Simulation summary

We ran DFT-PBEsol on a film, in (100) orientation, of ordered Zr0.5Ti0.5Si (around 7 Å in thickness, indices relative to the ordered structure's axes, outermost Ti exchanged for Ta) and found that its work function is 3.95 eV.
We ran PBE+D3(BJ) on an ultrathin sheet of zirconium(IV) telluride (No. 164) (1L) and found that its work function is 4.85 eV.